Computed values

Au2SnF8 in P-1 / r2SCAN+rVV10 and r2SCAN / average LO phonon energy: 42 meV
NbPtGa in F-43m / r²SCAN / average LO phonon energy: 30 meV
Ag2CdSiTe2Se2 in Fmm2 / r2SCAN+rVV10 and r2SCAN / average LO phonon energy: 20 meV
La3AgO6 in P2/m / r²SCAN / average LO phonon energy: 52 meV